Calculated properties

HfPtSi [F-43m], -1.5% isotropic strain within the (111) plane by PBE0@PBE => calculated bandgap energy 2.15 eV
AuZnAs [F-43m] by LAK => E_f 0.07 eV per atom
TiSiC2 [P3m1] by TPSS => E_f -0.19 eV per atom
hcp elemental silver, +3% [1-100] uniaxial strain by r2SCAN meta-GGA => near-Fermi-level density of states (DOS, window half-width ≈ 0.2 eV) 0.274 states/eV per atom, Fermi velocity averaged over the Fermi surface 13.83 10⁵ m/s, ħω_p (directional average) 9.181 eV, direction-averaged ρλ 8.555 10⁻¹⁶ Ω m², uniaxial tensile stress (negative in compression) 2.587 GPa [measured: unstrained Ag (Fm-3m): plasma energy 9 eV (approximate, Drude plasma energy)]